Compound, Symmetry, System, Method, Result
CrAl3, Pm-3m, on the lattice of CrIr3, r²SCAN, net moment 0.7 μB/atom
Sr2FeNbO6, P4/mmm, -, GGA-PBE, density 5.458 g/cm³; mean distance to the nearest neighbour 2.115 Å; lattice constant a 3.965 Å; lattice constant c 8.126 Å; mean distance from the Fe site to its 6 nearest neighbours 2.022 Å